V2Fe2O7 [C2/m, #12] by r2SCAN => formation energy per atom -2.16 eV per atom